Computed values

rhombohedral LaNa2O6I (#148), +2% biaxial strain in the (11-20) plane, other dimensions held | DFT-PBEsol | theoretical smallest direct gap 2.533 eV
MgHfF6 (C2/m) | AK13 (remark: doubtful) | mean electron effective mass 8.09 electron masses